Relaxed structures from a DFT study of In on Ga's site at the perfect screw dislocation in GaP (F-43m)

They can include metastable forms and reference structures, such as a clean host or a free molecule. Learned potentials proposed many of the starting structures, and made any amorphous part.

The defect in the dipole's cell (Ga287InP288, charge -1, net moment 1 μB), relaxed in r2SCAN:
576
Lattice="20.4179 -18.8984 1.9269 19.8643 18.8984 -1.9277 0 0 15.4207" pbc="T T T"
Ga 28.946 9.847 -0.927
Ga 13.304 6.621 -0.652
P 13.31 8.982 -0.721
P 26.706 9.102 -0.721
Ga 15.535 9.781 -0.576
Ga 24.453 13.039 -0.565
P 17.797 5.884 -0.487
P 24.484 5.945 -0.541
Ga 20.017 6.694 -0.469
P 20.009 9.055 -0.508
Ga 22.234 9.865 -0.543
P 15.535 12.141 -0.541
P 22.226 12.227 -0.483
Ga 17.754 12.953 -0.452
Ga 17.823 3.525 -0.348
P 17.731 15.313 -0.309
Ga 19.943 16.135 -0.278
Ga 39.151 0.384 0.028
P 19.864 18.49 -0.021
Ga 5.531 0.457 0.099
Ga 28.822 0.527 0.203
P 24.7 -3.515 0.372
Ga 13.578 -2.842 0.369
P 5.47 2.81 0.372
Ga 34.6 3.503 0.437
Ga 26.924 -2.701 0.455
P 32.354 2.77 0.639
Ga 7.691 3.59 0.609
P 11.396 -3.725 0.685
P 7.691 5.954 0.708
P 29.223 -6.673 0.806
Ga 11.353 -6.044 0.754
Ga 30.076 6.701 0.882
P 9.939 9.042 0.943
Ga 9.932 6.674 1.02
P 30.083 9.061 0.955
P 9.091 -6.693 1.085
Ga 31.442 -5.894 1.143
P 31.42 -3.491 1.227
Ga 27.828 3.679 1.248
P 27.825 6.009 1.173
Ga 12.178 9.785 1.158
Ga 25.592 9.892 1.246
P 12.239 2.68 1.282
P 14.44 5.855 1.318
P 25.594 12.257 1.317
Ga 16.665 6.652 1.418
Ga 23.366 6.73 1.395
P 16.66 9.014 1.369
P 23.363 9.091 1.369
Ga 18.883 9.822 1.42
Ga 14.411 12.918 1.377
P 4.556 -3.497 1.528
Ga 33.677 -2.822 1.538
Ga 6.772 -2.657 1.458
P 10.296 -0.545 1.505
P 25.626 2.8 1.52
Ga 14.454 3.49 1.46
P 21.144 5.919 1.466
P 18.874 12.183 1.47
Ga 21.095 12.994 1.469
P 18.953 2.74 1.614
Ga 21.164 3.558 1.601
P 21.062 15.352 1.621
Ga 12.443 0.351 1.826
Ga 25.577 0.429 1.83
P 33.588 -0.484 1.943
P 16.84 -0.437 1.93
P 23.401 -0.379 1.91
Ga 2.188 0.421 1.935
Ga 19.036 0.386 1.886
P 6.662 -0.318 1.987
Ga 35.802 0.36 1.959
P 19.223 -16.158 2.209
Ga 21.44 -15.338 2.22
P 21.338 -3.547 2.201
Ga 16.89 -2.793 2.186
Ga 23.549 -2.726 2.237
P 14.682 -3.609 2.312
P 35.736 2.71 2.308
Ga 4.361 3.585 2.312
P 21.416 -12.978 2.354
Ga 16.947 -12.237 2.401
Ga 23.64 -12.172 2.425
Ga 19.163 -9.074 2.4
P 19.151 -6.714 2.352
Ga 14.689 -5.964 2.444
Ga 21.371 -5.905 2.354
P 14.721 -13.033 2.504
P 16.939 -9.878 2.452
P 23.637 -9.808 2.452
P 25.865 -6.635 2.506
P 28.13 -3.48 2.516
Ga 10.206 -2.784 2.526
Ga 25.862 -8.998 2.579
P 8.823 2.917 2.598
Ga 12.461 -9.104 2.66
P 12.467 -6.753 2.674
Ga 28.106 -5.858 2.679
Ga 31.207 3.548 2.675
Ga 8.712 0.593 2.835
Ga 28.89 0.568 2.838
P 31.216 5.906 2.753
Ga 28.95 9.873 2.933
P 11.079 5.877 3.01
P 32.601 -6.754 3.068
Ga 7.969 -5.846 3.073
P 28.963 2.89 3.129
Ga 11.083 3.504 3.108
P 13.301 9.018 3.135
P 26.713 9.108 3.148
P 7.989 -3.472 3.234
Ga 30.341 -2.793 3.233
Ga 13.308 6.649 3.204
Ga 26.709 6.749 3.151
P 24.485 5.953 3.318
P 20.01 9.05 3.346
Ga 15.533 9.79 3.281
Ga 22.234 9.86 3.312
P 15.529 12.151 3.317
Ga 24.454 13.032 3.285
P 34.824 -3.625 3.439
P 15.597 2.703 3.443
Ga 24.5 3.593 3.436
P 17.794 5.876 3.367
Ga 20.014 6.689 3.385
P 22.228 12.22 3.37
Ga 17.751 12.961 3.405
Ga 3.413 -2.723 3.514
P 22.287 2.779 3.548
Ga 17.814 3.514 3.507
Ga 37.033 -2.796 3.561
P 17.725 15.322 3.551
Ga 19.941 16.141 3.583
P 26.831 -0.32 3.735
P 3.263 -0.377 3.837
P 20.144 -0.405 3.844
P 36.985 -0.438 3.82
Ga 15.653 0.354 3.794
Ga 22.331 0.424 3.817
P 13.433 -0.461 3.862
Ga 5.448 0.423 3.921
Ga 32.59 0.363 3.948
Ga 39.184 0.386 3.864
P 19.862 18.496 3.852
P 22.561 -16.122 4.127
P 18.01 -3.579 4.13
Ga 20.219 -2.76 4.1
Ga 18.095 -15.378 4.17
P 24.696 -3.497 4.224
Ga 13.528 -2.809 4.215
P 30.447 -0.546 4.241
P 5.49 2.798 4.224
P 18.071 -13.016 4.308
Ga 20.295 -12.206 4.291
P 20.286 -9.844 4.33
P 22.503 -6.672 4.306
Ga 18.032 -5.937 4.273
Ga 26.909 -2.661 4.286
Ga 34.597 3.501 4.297
P 24.759 -12.952 4.358
Ga 15.818 -9.101 4.396
Ga 22.512 -9.036 4.365
P 15.813 -6.744 4.361
Ga 24.728 -5.862 4.392
Ga 13.593 -12.251 4.478
Ga 26.981 -12.156 4.529
P 13.593 -9.897 4.544
P 26.982 -9.799 4.531
P 11.29 -3.514 4.511
P 32.378 2.692 4.478
Ga 7.697 3.674 4.498
Ga 11.309 -5.894 4.596
P 7.683 6.007 4.574
Ga 29.222 -9.061 4.748
P 29.231 -6.699 4.665
Ga 30.069 6.699 4.737
P 9.942 9.045 4.802
P 30.077 9.06 4.808
P 9.085 -6.659 4.947
Ga 9.939 6.678 4.878
Ga 31.492 -6.052 4.994
P 27.84 5.936 5.04
Ga 12.179 9.785 5.047
P 31.537 -3.732 5.07
P 12.233 2.638 5.145
Ga 27.837 3.564 5.138
Ga 25.583 9.902 5.102
P 14.436 5.841 5.167
P 16.661 9.008 5.219
P 23.359 9.089 5.226
P 25.584 12.259 5.177
Ga 14.408 12.921 5.241
Ga 6.794 -2.689 5.298
Ga 14.442 3.47 5.316
P 21.138 5.92 5.322
Ga 16.661 6.645 5.271
Ga 23.36 6.727 5.253
Ga 18.884 9.821 5.273
P 18.88 12.183 5.32
Ga 21.104 12.998 5.321
P 4.568 -3.51 5.376
Ga 33.72 -2.846 5.377
Ga 8.736 0.501 5.383
P 25.614 2.81 5.375
P 18.945 2.74 5.468
Ga 21.158 3.56 5.454
P 21.081 15.358 5.47
Ga 25.7 0.462 5.64
P 33.787 -0.491 5.731
P 16.811 -0.439 5.744
Ga 19.004 0.384 5.721
P 6.596 -0.366 5.782
P 23.485 -0.363 5.756
Ga 12.329 0.296 5.802
Ga 2.207 0.418 5.824
Ga 35.937 0.363 5.801
Ga 16.87 -2.793 6.029
P 19.23 -16.158 6.061
Ga 21.445 -15.343 6.075
P 14.662 -3.606 6.143
P 21.346 -3.538 6.062
Ga 23.559 -2.712 6.098
P 21.42 -12.982 6.209
P 19.153 -6.709 6.211
Ga 21.375 -5.899 6.212
P 35.759 2.705 6.154
Ga 4.37 3.578 6.153
Ga 16.945 -12.237 6.26
Ga 23.644 -12.177 6.282
P 16.938 -9.876 6.311
P 23.634 -9.815 6.308
Ga 19.162 -9.07 6.258
Ga 14.679 -5.961 6.287
P 28.088 -3.515 6.34
P 14.719 -13.036 6.367
Ga 25.862 -9.023 6.433
P 25.854 -6.659 6.357
P 8.818 2.738 6.384
Ga 12.453 -9.095 6.488
P 12.451 -6.738 6.478
Ga 28.086 -5.879 6.523
P 30.424 -0.568 6.544
Ga 31.18 3.511 6.526
Ga 10.217 -2.814 6.573
P 31.205 5.879 6.598
P 10.324 -0.5 6.707
Ga 28.944 9.86 6.788
Ga 7.955 -5.842 6.945
Ga 30.336 -2.896 6.875
Ga 11.035 3.467 6.929
P 11.065 5.847 6.861
P 32.598 -6.754 6.983
P 28.958 2.771 7.044
Ga 26.701 6.754 6.978
P 13.31 8.975 6.988
P 26.706 9.106 6.991
P 7.967 -3.482 7.123
Ga 13.301 6.613 7.056
Ga 15.536 9.773 7.132
Ga 24.457 13.043 7.147
P 17.794 5.882 7.224
P 24.482 5.946 7.171
Ga 20.014 6.693 7.243
P 20.009 9.055 7.203
Ga 22.234 9.866 7.168
P 15.539 12.133 7.164
P 22.229 12.228 7.229
P 34.814 -3.619 7.313
P 15.604 2.701 7.304
Ga 24.495 3.585 7.307
Ga 17.757 12.951 7.257
Ga 37.025 -2.798 7.429
Ga 3.437 -2.716 7.366
P 22.279 2.777 7.401
Ga 17.812 3.522 7.363
P 17.739 15.311 7.399
Ga 19.951 16.134 7.429
Ga 32.487 0.318 7.55
Ga 22.326 0.42 7.639
P 13.59 -0.479 7.721
P 3.374 -0.365 7.699
P 20.12 -0.403 7.684
P 26.711 -0.373 7.651
P 36.969 -0.444 7.72
Ga 15.746 0.351 7.663
Ga 39.165 0.384 7.74
P 19.887 18.489 7.681
Ga 5.605 0.451 7.82
Ga 20.203 -2.757 7.95
Ga 28.845 0.529 7.928
P 22.565 -16.123 7.986
Ga 18.106 -15.371 8.024
P 17.991 -3.574 7.981
Ga 20.298 -12.206 8.144
Ga 18.019 -5.934 8.126
P 24.7 -3.514 8.081
Ga 13.553 -2.825 8.079
P 5.485 2.8 8.083
Ga 34.585 3.47 8.132
P 18.076 -13.013 8.162
P 24.766 -12.956 8.217
P 20.287 -9.846 8.184
Ga 22.511 -9.04 8.22
P 15.797 -6.738 8.215
P 22.501 -6.679 8.161
Ga 24.726 -5.874 8.246
Ga 26.923 -2.7 8.164
Ga 13.577 -12.247 8.33
Ga 15.805 -9.098 8.251
P 32.362 2.631 8.294
Ga 7.721 3.525 8.31
Ga 26.988 -12.156 8.414
P 13.573 -9.88 8.395
P 26.987 -9.796 8.4
P 11.37 -3.687 8.41
P 7.706 5.907 8.42
P 29.222 -6.682 8.516
Ga 11.348 -6.003 8.463
Ga 29.229 -9.053 8.606
Ga 30.078 6.692 8.589
Ga 9.936 6.657 8.728
P 9.939 9.028 8.653
P 30.082 9.055 8.663
P 9.091 -6.681 8.8
Ga 31.443 -5.914 8.854
P 31.424 -3.52 8.938
P 27.824 6.007 8.883
Ga 12.178 9.773 8.868
P 12.219 2.651 8.991
Ga 27.83 3.677 8.955
P 14.432 5.844 9.029
Ga 25.587 9.886 8.958
P 25.588 12.248 9.031
Ga 16.656 6.645 9.128
Ga 23.361 6.726 9.106
P 16.656 9.009 9.08
P 23.358 9.087 9.081
Ga 18.879 9.819 9.131
Ga 14.41 12.911 9.073
P 4.572 -3.493 9.243
Ga 33.669 -2.817 9.225
Ga 6.795 -2.645 9.185
P 25.627 2.797 9.228
Ga 14.43 3.473 9.167
P 21.139 5.916 9.178
P 18.871 12.18 9.181
Ga 21.093 12.993 9.179
P 18.943 2.738 9.326
Ga 21.156 3.555 9.312
P 21.062 15.351 9.333
P 10.25 -0.607 9.419
P 33.526 -0.465 9.526
Ga 25.582 0.425 9.53
P 16.812 -0.437 9.648
P 23.402 -0.38 9.614
Ga 12.374 0.307 9.552
Ga 2.216 0.417 9.636
Ga 19.015 0.383 9.6
Ga 35.774 0.355 9.642
P 6.709 -0.312 9.747
P 19.228 -16.158 9.92
Ga 21.446 -15.341 9.932
P 21.334 -3.549 9.908
Ga 16.877 -2.792 9.899
Ga 23.545 -2.727 9.945
P 14.667 -3.602 10.023
P 35.726 2.702 10.012
Ga 4.372 3.579 10.023
P 21.418 -12.98 10.064
Ga 16.936 -12.25 10.11
Ga 23.643 -12.178 10.135
Ga 19.156 -9.079 10.109
P 19.146 -6.717 10.06
Ga 21.366 -5.907 10.062
P 14.708 -13.058 10.208
P 16.931 -9.887 10.159
P 23.637 -9.813 10.162
P 25.863 -6.644 10.216
Ga 14.68 -5.957 10.157
P 28.121 -3.493 10.222
Ga 25.862 -9.007 10.289
Ga 10.21 -2.767 10.325
P 8.825 2.869 10.346
Ga 12.457 -9.098 10.369
P 12.458 -6.745 10.382
Ga 28.102 -5.869 10.387
Ga 31.217 3.495 10.357
P 31.22 5.867 10.446
Ga 28.871 0.564 10.525
Ga 28.948 9.861 10.64
Ga 8.771 0.555 10.739
P 11.078 5.866 10.725
P 32.601 -6.767 10.778
Ga 7.96 -5.853 10.79
P 28.962 2.881 10.835
Ga 11.073 3.489 10.814
P 13.298 9.013 10.848
Ga 30.333 -2.817 10.923
Ga 13.304 6.643 10.915
Ga 26.707 6.742 10.859
P 26.71 9.1 10.858
P 7.984 -3.491 10.968
P 24.483 5.948 11.027
Ga 15.529 9.791 10.99
Ga 22.229 9.856 11.023
P 15.522 12.154 11.025
Ga 24.447 13.027 10.995
P 34.826 -3.633 11.119
Ga 24.5 3.588 11.144
P 17.786 5.871 11.079
Ga 20.008 6.685 11.096
P 20.005 9.046 11.057
P 22.222 12.216 11.082
Ga 17.745 12.96 11.114
Ga 3.414 -2.724 11.222
P 15.582 2.693 11.156
Ga 17.801 3.508 11.219
Ga 37.032 -2.797 11.264
P 22.286 2.776 11.257
P 17.717 15.322 11.259
Ga 19.932 16.141 11.29
P 26.824 -0.328 11.442
P 20.143 -0.408 11.549
P 36.981 -0.437 11.5
Ga 15.628 0.345 11.527
Ga 22.332 0.421 11.521
P 13.395 -0.466 11.618
P 3.263 -0.379 11.555
Ga 32.576 0.343 11.585
Ga 5.449 0.421 11.639
Ga 39.182 0.385 11.552
P 19.839 18.496 11.553
P 22.57 -16.126 11.836
P 18.008 -3.583 11.837
Ga 20.217 -2.763 11.809
Ga 18.088 -15.384 11.876
P 24.692 -3.502 11.93
Ga 13.528 -2.81 11.942
P 30.429 -0.569 11.884
P 5.489 2.796 11.945
P 18.065 -13.022 12.016
Ga 20.29 -12.21 11.999
P 20.282 -9.847 12.038
P 22.499 -6.676 12.013
Ga 18.029 -5.941 11.982
Ga 26.904 -2.67 11.993
Ga 34.589 3.489 12.004
P 24.762 -12.959 12.068
Ga 15.813 -9.108 12.104
Ga 22.508 -9.04 12.072
P 15.811 -6.75 12.068
Ga 24.724 -5.866 12.098
Ga 13.589 -12.266 12.18
Ga 26.99 -12.176 12.232
P 13.59 -9.909 12.248
P 26.984 -9.815 12.238
P 32.373 2.668 12.188
Ga 7.695 3.675 12.215
Ga 11.31 -5.922 12.327
P 11.299 -3.551 12.267
P 7.682 6.007 12.291
P 29.226 -6.709 12.374
Ga 30.069 6.686 12.43
Ga 29.221 -9.07 12.455
P 9.941 9.046 12.513
P 30.079 9.046 12.51
Ga 9.938 6.68 12.586
P 9.082 -6.676 12.658
Ga 31.487 -6.062 12.7
P 27.841 5.93 12.747
P 31.531 -3.744 12.769
Ga 27.839 3.56 12.846
Ga 12.178 9.788 12.758
Ga 25.579 9.892 12.81
P 12.215 2.626 12.878
P 14.43 5.834 12.881
P 16.655 9.008 12.93
P 23.355 9.084 12.936
P 25.576 12.248 12.887
Ga 6.782 -2.704 13.004
Ga 14.436 3.461 13.033
P 21.137 5.917 13.032
Ga 16.656 6.642 12.983
Ga 23.358 6.723 12.962
Ga 18.88 9.819 12.984
P 18.873 12.182 13.031
Ga 14.405 12.925 12.954
Ga 21.096 12.996 13.031
P 4.556 -3.515 13.092
Ga 33.727 -2.883 13.057
P 25.615 2.807 13.083
P 18.947 2.738 13.176
Ga 21.159 3.558 13.163
P 21.066 15.356 13.181
P 33.822 -0.545 13.312
Ga 8.679 0.545 13.287
Ga 25.697 0.459 13.346
Ga 19.015 0.382 13.429
P 6.55 -0.381 13.531
P 16.825 -0.445 13.452
P 23.484 -0.367 13.462
Ga 2.181 0.42 13.525
Ga 35.944 0.356 13.489
Ga 12.342 0.305 13.6
Ga 16.882 -2.798 13.742
P 19.225 -16.161 13.768
Ga 21.441 -15.345 13.78
P 21.348 -3.541 13.77
Ga 23.56 -2.715 13.807
P 21.417 -12.984 13.915
P 19.153 -6.713 13.919
Ga 21.375 -5.902 13.92
P 14.675 -3.617 13.854
P 35.746 2.699 13.867
Ga 4.359 3.586 13.862
Ga 16.941 -12.244 13.968
Ga 23.641 -12.179 13.987
P 16.936 -9.882 14.019
P 23.63 -9.818 14.014
Ga 19.161 -9.075 13.967
Ga 14.685 -5.973 13.999
P 28.07 -3.536 14.049
P 14.714 -13.046 14.074
Ga 25.857 -9.028 14.135
P 25.846 -6.668 14.063
P 8.807 2.784 14.144
Ga 12.458 -9.118 14.198
P 12.461 -6.766 14.194
Ga 28.075 -5.894 14.231
P 30.307 -0.607 14.152
Ga 31.172 3.535 14.241
Ga 10.2 -2.893 14.299
P 31.2 5.897 14.301
Ga 7.947 -5.871 14.65
Ga 30.316 -2.914 14.565
P 10.283 -0.564 14.619
P 11.064 5.863 14.576
P 32.594 -6.75 14.694
Ga 11.037 3.493 14.655
Ga 26.703 6.75 14.686
P 7.948 -3.511 14.832
P 28.957 2.774 14.758
P 34.806 -3.614 15.025
P 15.613 2.705 15.016
Ga 24.498 3.584 15.015
Ga 37.019 -2.797 15.139
Ga 3.418 -2.716 15.074
P 22.282 2.776 15.109
In 32.45 0.331 15.264
Ga 22.335 0.42 15.348
P 13.634 -0.489 15.445
P 3.32 -0.366 15.411
P 20.132 -0.404 15.391
P 26.69 -0.374 15.37
P 36.954 -0.443 15.428
Ga 15.785 0.36 15.369
P 22.557 -16.12 15.694
Ga 18.097 -15.376 15.733
P 18.002 -3.578 15.692
Ga 20.212 -2.758 15.66
Ga 18.027 -5.937 15.837
P 18.073 -13.016 15.871
P 24.76 -12.949 15.925
Ga 20.296 -12.208 15.852
P 20.286 -9.847 15.893
Ga 22.51 -9.041 15.929
P 15.805 -6.744 15.925
P 22.5 -6.68 15.871
Ga 13.581 -12.251 16.04
Ga 15.809 -9.103 15.961
Ga 24.725 -5.875 15.955
Ga 26.978 -12.136 16.117
P 13.578 -9.888 16.108
P 26.984 -9.781 16.105
Ga 29.229 -9.044 16.315
